Calculated properties

surface reaction CH₂* + O* ⟶ CH* + OH* on the Ru(0001) slab by RPBE//rev-vdW-DF2 (remark: not checked against measurements) => energy of reaction with all species adsorbed separately 0.12 eV
the reaction SiCl2I* → SiClI* + Cl* on Si-terminated C49-TiSi2(021) (axes a < c < b) by RPBE//rev-vdW-DF2 (remark: not checked against measurements; the surface itself rearranges; a bond is so stretched that an adsorbate may be little more than its pieces) => energy of reaction with all species adsorbed separately -0.87 eV